rev-vdW-DF2//r2SCAN+rVV10 run on methylated amorphous SiO2 (a model of SiOCH), with 2.8 Si-CH3 and 1.4 OH per nm², dicarbonyl(cyclopentadienyl)(ethyl)ruthenium adsorbed, 1.45 nm² cell (remark: not checked against measurements; one patch of a glass that a learned potential made; the slab may have a lower form) finished: molecular adsorption energy, E(surface + molecule) − E(surface) − E(molecule) = -0.70 eV
r2SCAN + T-matrix and Boltzmann transport run on α-aluminum oxide, P(Al) defect, off-centre P configuration, q = -2, n_def = 1 × 10^20 cm^-3, phonon–electron scattering omitted (remark: this method missed its lab check on dopants that give free carriers; the defect's scattering is probably a little low) finished: κL (⊥ c, 300 K) = 26.8 W/(m K), c-axis lattice thermal conductivity κL at 300 K = 27.3 W/(m K)
ωB97M-V//ωB97X-D3(BJ) run on gas-phase dissociative ionization e⁻ + BMe2(O2CH) → BMe2⁺ + O2CH + 2 e⁻ (remark: not checked against measurements) finished: Eth (thermochemical, 0 K) = 11.66 eV
rev-vdW-DF2//r2SCAN+rVV10 run on Cl-covered Si(001)-2×1 with rebonded SB steps, reaction Si2H6(g) + Cl* → SiH3* + SiH3Cl(g) (exchange with a surface group; the two bonds swap partners) at a surface Si atom that is rebonded to a step, 4.73 nm² cell (remark: not checked against measurements; other bonds change too; the product isn't quite the equation's) finished: reverse activation energy from the adsorbed products = 0.54 eV